First-principles data

Compound	Case	Functional	Remark	Formation energy of the Si vacancy [eV]
Si self-diffusion along the Σ5 (310)[001] symmetric tilt grain boundary in diamond-cubic Si	in the 0 charge state	GGA-PBEsol	not checked against measurements; not relaxed in its magnetic state	2.11